Simulation summary

- In4Sn3O12 (P1), Mg substituting for In (site 3 of 4), 1 in 8: GGA-PBEsol calculated gap between filled and empty levels 0.000 eV
- LiCaSb (Pnma), Cd substituting for Li, 1 in 8: r²SCAN calculated gap between filled and empty levels 0.000 eV
- triclinic CdHgSeTe (No. 1), bismuth dopant on a tellurium site (site 2 of 3), 1 out of 9: HSE calculated gap between filled and empty levels 0.000 eV
- monoclinic HfS3TeZr (No. 10), scandium dopant on a hafnium site (4-fold site), 1 out of 4: r2SCAN+D3(BJ)-ATM calculated gap between filled and empty levels 0.000 eV